Computed values

| Crystal | System | Method | Remark | Result |
|---|---|---|---|---|
| amorphous In-Ga-Zn oxide (In:Ga:Zn = 4:2:3) | In atom (bonded to 5 O; 3.20 Å from the defect) at an O vacancy holding one H (charge -1; as H on metal; the missing O was bonded to 1 In, 1 Ga and 2 Zn; nearest metals Zn at 1.6 Å, In at 2.0 Å, In at 2.2 Å, Zn at 2.3 Å and Ga at 3.0 Å) | HSE06 on r²SCAN geometries | such values missed their lab check, which had only other elements; a learned potential made the glass; it may ionize in a larger cell; metals trap two of the electrons, and in HSE06 such forms are almost never as stable as charge +1 | ¹¹⁵In C_Q 163 MHz |
| a-InGaZnO4 obtained at a quenching rate of 270 K ps⁻¹ | In atom (bonded to 5 O; to 6 O without the defect; 2.55 Å from the defect) at an O vacancy (charge 0; the missing O was bonded to 2 In and 1 Ga; nearest metals Ga at 1.6 Å, In at 1.7 Å, In at 2.5 Å, In at 3.5 Å and In at 3.5 Å) | r2SCAN | such values missed their lab check, which had only other elements; a learned potential made the glass | ¹¹⁵In C_Q 274 MHz; EFG asymmetry parameter η 0.21 |